{"formula": "ordered SnS0.5Se0.5", "sg": "Pmn21", "xc": "HSE06", "computed direct band gap [eV]": 1.500}
{"formula": "(100) Si3GeSn2 surface", "sg": "Imm2", "case": "hydrogen-terminated film, 8.2 Å thick", "xc": "PET-OMAD-S (machine-learned potential)", "surface formation energy with respect to the bulk and H2 molecules [J/m^2]": 0.242}
{"formula": "Sb2Se3", "sg": "Pnma", "case": "sheet, 1 layer", "xc": "PET-MAD-S 1.6+D3(BJ) (machine-learned potential)", "cleaving energy [J/m^2]": 0.44}
{"formula": "(110) anatase TiO2 surface", "sg": "I41/amd", "case": "t_film = 5.3 Å", "xc": "PBEsol", "γ_surf [J/m^2]": 1.06, "measured": "TiO2 (anatase, I41/amd): mean surface energy 0.7 J/m²"}
{"formula": "(001) tetragonal Cu2S surface", "case": "t_film = 5.2 Å", "xc": "r2SCAN", "γ_surf [J/m^2]": 0.53}
{"formula": "Ga2Al2SbAs3", "sg": "Pm", "xc": "PBE", "remark": "doubtful: the gap is so narrow that the bands may be inverted", "conduction-band effective mass [mₑ]": 0.04}
{"formula": "2H-ZnS", "case": "Fe_Zn, 25% Fe-doped", "xc": "PBE", "total spin magnetic moment of the cell [μ_B]": 3.918, "highest spin magnetic moment among all atomic sites [μ_B]": 3.337}
{"formula": "AuK2RbO", "sg": "P4/mmm", "xc": "LAK", "E_f [eV/atom]": -0.99}